Simulation summary

Hf2ZrN2(11-20) (R3m, rhombohedral), film 8.0 angstroms in thickness by HSE06 (remark: doubtful: it includes the strain energy of another functional's geometry) → E_surf 2.36 J/m2
Ba2SnTe3 (P-3m1) by HSE06 → formation energy from the elements -1.41 eV per atom
CsRu2As2 (I4/mmm, tetragonal), neutral ruthenium interstitial (Ru_i), pure-element reservoirs, 25-atom supercell by PBEsol → formation enthalpy 2.92 eV
Ta2WCo9, (0001) film, slab thickness ca. 12 Å, Miller indices {111} in the underlying cubic lattice, Rh substitution at the outermost Co positions by PBEsol → calculated bandgap energy 0.00 eV
FePt8 (I4/mmm, tetragonal) by PBEsol → net magnetization 0.55 Bohr magnetons per atom
ordered Ti2Ge0.5Si0.5(101) (P4/mcc, tetragonal), film 3.9 angstroms in thickness by LDA → D(E) averaged from about 0.2 eV below to about 0.2 eV above EF 1.509 states/eV per atom
ordered Ba0.8Ca0.2Te(11-20) (R-3m, rhombohedral), film 4.8 angstroms in thickness by PET-OMat-S (machine-learned potential) → E_surf 0.38 J/m2
BaCdP2O7 (P-1), neutral P-on-Cd antisite, 44-atom cell, from the pure elements by LDA (remark: doubtful: it includes the strain energy of another functional's geometry) → formation enthalpy 2.93 eV
InAl3PAs3 (P3m1, trigonal), sulfur replacing phosphorus (SP) (next to 3 Al and 1 In), 1-in-6 replacement by MACE-MPA-0 (machine-learned potential) → substitution energy E_sub -0.37 eV
Zr3V2C5 (R-3m, rhombohedral), neutral missing carbon atom (Va_C) (next to 6 V), pure-element reservoirs, 40-atom supercell by r2SCAN+SOC (remark: doubtful: it includes the strain energy of another functional's geometry) → formation enthalpy -0.28 eV
BaCu2Ga5(010) (Immm, orthorhombic), film 14.2 angstroms in thickness by r2SCAN+SOC (remark: doubtful: it includes the strain energy of another functional's geometry) → E_surf 0.91 J/m2
KRuPb2O6(010) (P2_1/c, monoclinic), film 6.3 angstroms in thickness by r2SCAN → net magnetization 0.10 Bohr magnetons per atom
BeZn4S3Te2 (R3m), (11-20) surface, 3.9 Å film by HSE06 → IP 6.41 eV
YCuP (P-6m2, hexagonal) by PBEsol → bulk modulus B 121 GPa
tetradymite-type Sb2SeTe2, sulfur replacing tellurium (STe), 1-in-14 replacement by r2SCAN+D3(BJ) → lattice constant a 4.180 Å, lattice parameter c 30.49 Å, average bond length at the dopant site (3 nearest neighbors) 2.671 Å, change in cell volume per atom -1.114 %
Zr6GaBi (Pm-3) by PBEsol → D(E) averaged from about 0.4 eV below to about 0.4 eV above EF 1.213 states/eV per atom
Mg2Au3Ag3(100) (Immm, orthorhombic), film 9.6 angstroms in thickness by HSE06 (remark: doubtful) → workfunction 4.18 eV
ordered Mg0.5Hg0.5Te (I-42d, tetragonal) by PET-OMAD-S (machine-learned potential) → isotropic shear modulus μ (Hill approximation) 8.20 GPa, E_Hill 22.92 GPa, C11 42.57 GPa, C12 34.69 GPa, C13 34.01 GPa, C33 42.99 GPa
CaMgS2(001) (Cmcm, orthorhombic), film 8.2 angstroms in thickness by HISS → electron affinity χ 1.54 eV
CsRbK2Sr4Bi4 (I4mm) by WC (remark: doubtful: it includes the strain energy of another functional's geometry) → ΔE_mix vs. P4mm RbKSr2Bi2 and P4mm CsKSr2Bi2 0.204 meV per atom
TiNb2Mo (Fm-3m), (110) surface, 9.1 Å film by HSE06 → calculated bandgap energy 0.00 eV
Hf4CuZn3 (P4/mmm), (110) surface, 11.4 Å film by HSE06 → workfunction 4.32 eV
Zr3Si3N8 (R3, rhombohedral), germanium replacing nitrogen (GeN) (next to 3 Zr), 1-in-16 replacement by r2SCAN → lattice constant a 9.466 Å, lattice parameter c 6.710 Å, average bond length at the dopant site (3 nearest neighbors) 2.380 Å, change in cell volume per atom 4.800 %
stannite Cu2HgSiTe4 (I-42m, tetragonal), carbon replacing silicon (CSi), 1-in-4 replacement by r2SCAN → calculated E_gap (HOMO-LUMO) 0.000 eV